Compound  System  Functional  Remark  Base-10 logarithm of the per-site reverse rate constant in s⁻¹ at 300 °C and unit coverages
surface reaction SiH₃Cl(ads) → SiH₃(ads) + Cl(ads) on Ni/Si-terminated NiSi(111) initially covered with CO at 8.6 per nm²  1.16 nm² cell  harmonic transition-state theory on RPBE//rev-vdW-DF2  the surface itself rearranges; the layer rearranges into a higher form than its reference, and a lower one may exist; the barrier may be too high, as the path starts above the reactants' lowest state  -9.2